First-principles data

At the r2SCAN+rVV10 level, the reaction Si-H + H2S → Si-SH + H2 of one molecule with one Si-H bond in amorphous Si$_{36}$N$_{22}$C$_{28}$H$_{54}$ (SiCN:H, [H] = 39 at.%) (at one 1.5 Å bond picked for a low product, with the attacked Si bonded to 1 H, 1 N and 2 C, and the leaving H to 1 Si, with the molecule beside it, before it reacts) (remark: the glass is a bond-switching model) shows an attacked-Si Bader charge of 2.83 e, an AIM charge on the departing hydrogen atom of -0.68 e, a partial charge (Bader) on the molecule's S of 0.06 e and a partial charge (Bader) on the transferred H of -0.04 e.

At the r2SCAN+rVV10 level, the reaction Si-Si + HF → Si-F + H-Si of one molecule with one Si-Si bond in hydrogenated amorphous silicon carbide (a-SiC:H, 42 at.% H, Si$_{40}$C$_{44}$H$_{60}$ cell) (at one 2.4 Å bond picked as typical, with the attacked Si bonded to 1 H, 1 C and 2 Si, and the leaving Si to 3 C and 1 Si at angles of 89°, 111° and 119° to the bond, before the molecule comes) (remark: the glass is a bond-switching model) shows an attacked-Si Bader charge of 1.09 e and an AIM charge on the departing silicon atom of 2.21 e.